First-principles data

- KRh2Sb2 [I4/mmm]: r2SCAN+rVV10 ΔEf -0.53 eV/atom